Computed values

| Formula | Symmetry | System | Functional | MLIP energy barrier for fluorine migration via the vacancy mechanism [eV] | ML-potential V_F diffusion barrier E_mig for transport in all three directions [eV] |
|---|---|---|---|---|---|
| tetragonal Ca4 F6 O1 | P4_2/nmc | ion: F, by: vacancy | the learned potential PET-MAD (on structures that it relaxed and DFT didn't) | 0.36 | 0.37 |